We ran HSE06 (relaxed in HSE06) on O_i in a-In-Zn-O (In:Zn = 5:1) (remark: a learned potential made the glass; not checked against measurements, and a related check on crystals missed) and found that its standard deviation over sites of the effective correlation energy U is 0.46 eV. When the gas-phase reaction RuCp2 + Si(OH)(OSiH3)3 → RuCp(OH) + Si(OSiH3)3(cyclo[CHCHCHCHCH]) (second reactant: a molecular model of a lone silanol; surface modeled: silica) is calculated with ωB97X-D3(BJ) (remark: another of the model's groups binds in the highest saddle, which may lie too low), the transition-state entropy at 298 K and 1 bar (relative to the separated reactants, singlet path, step 2 of 2) is -233.6 J/(mol K) and the zero-point contribution to the transition-state enthalpy (relative to the separated reactants, singlet path, step 2 of 2) is 7.1 kJ/mol. We ran RPBE//rev-vdW-DF2 on the reaction CH3CH2OH* → CH3CH2O* + H* on Rh(111) precovered with 2.5 Me-amd per nm² (1.57 nm² cell, Me-amd: N,N'-dimethylacetamidinate) (remark: not checked against measurements) and found that its reaction energy (each species adsorbed separately) is 0.28 eV. We ran DFT-HSE06 on a defect pair of an Al substitutional and a S substitutional (AlSi–SSi) in Si (most stable geometry for each charge state) and found that its relaxation volume (charge 0) is 4.9 Å³, its slope of the formation energy with tensile biaxial strain in the (001) plane (charge 0, minimum over orientations) is -49 meV/%, its slope of the formation energy with tensile biaxial strain in the (001) plane (charge 0, maximum over orientations) is -14 meV/%, its slope of the formation energy with tensile strain under uniaxial stress along [110] (charge 0, minimum over orientations) is -59 meV/% and its slope of the formation energy with tensile strain under uniaxial stress along [110] (charge 0, maximum over orientations) is 13 meV/%.